Computed values

With MACE-MPA-0 (machine-learned potential), we obtain for Pb2ZrTiO6 [P4/mmm] (on the lattice of Ba2ZrTiO6) a lowest zone-center optical phonon frequency (negative if imaginary) of -297.5 1/cm.